{"formula": "Al3BP3Sb", "sg": "P3m1", "case": "at 4 GPa", "xc": "DFT-LDA", "density of states within about 0.2 eV of the Fermi level [states/eV per atom]": 0.158}
{"formula": "YAlGa", "sg": "P-6m2", "xc": "PET-OMat-S (machine-learned potential)", "remark": "without LO-TO splitting", "highest zone-center phonon [cm⁻¹]": 318}
{"formula": "BaSb2O6", "sg": "P4/mmm", "case": "+2% biaxial strain in the (001) plane, other dimensions held", "xc": "PET-OMAD-S (machine-learned potential)", "lowest optical phonon at the zone centre (negative if imaginary) [cm⁻¹]": 85.03}
{"formula": "NbRuNiCu", "sg": "Pmmm", "xc": "HSE06 hybrid DFT", "volume [Å³ per atom]": 13.1}
{"formula": "Y2ZnAl3", "sg": "P3m1", "xc": "r²SCAN+SOC", "formation energy [eV per atom]": -0.55}
{"formula": "Nb2Cr3Mo", "sg": "R-3m", "case": "biaxially strained by +0.5% in the (0001) plane", "xc": "HSE06 hybrid DFT", "remark": "without LO-TO splitting", "highest zone-center phonon [cm⁻¹]": 395}
{"formula": "Y2ZrN3", "sg": "P-3m1", "case": "at 8 GPa", "xc": "r2SCAN meta-GGA", "lattice constant a [Å]": 3.325, "lattice constant c [Å]": 8.219, "density [g/cm³]": 6.565, "mean distance to the nearest neighbour [Å]": 2.330, "shortest distance from Y to its first shell of neighbours [Å]": 2.372, "longest distance from Y to its first shell of neighbours [Å]": 2.418}
{"formula": "CaZn5S4Te2", "sg": "P3m1", "xc": "HSE12s", "calculated band gap [eV]": 1.05}
{"formula": "CoAgCu3", "sg": "R3m", "xc": "vdW-DF-C09", "density of states within about 0.2 eV of the Fermi level [states/eV per atom]": 0.607, "spin polarisation near the Fermi level [%]": -50.40, "largest spin moment on one atom [μB]": 1.622}
{"formula": "Nb2V3Al", "sg": "R-3m", "xc": "r2SCAN meta-GGA", "resistivity times mean free path, ρλ (along c) [10⁻¹⁶ Ω m²]": 10.85}
{"formula": "FeCo2Zn", "sg": "Fm-3m", "xc": "TM", "magnetic moment [μB per atom]": 1.22}
{"formula": "Ag2Sc2S3Se", "sg": "C2", "xc": "HSE06 hybrid DFT", "calculated smallest direct gap [eV]": 3.065}